Crystal & Symmetry & Case & Functional & Result \\
\hline
Mg2Zn2TeSe3 & Fmm2, no. 42 & - & DFT (PBE) & cell length a 8.435 angstrom; unit-cell edge length b 8.474 angstrom; cell length c 12.00 angstrom \\
zinc-blende GaAs & F-43m & Sb substituting for As, 1 in 16 & DFT (PBEsol) & cell length a 5.691 angstrom; average distance from the impurity site to the 4 nearest atoms 2.593 angstrom; volumetric strain based on volume per atom 1.509 % \\